## Hf3TiN4 (space group Cmmm, #65), biaxially strained by +1% in the (100) plane
DFT-PBE results
DOS near EF (about ±0.2 eV): 0.372 states/eV per atom
E_strain: 3.418 meV/atom
mean in-plane stress σ∥ (positive = tensile): 5.049 GPa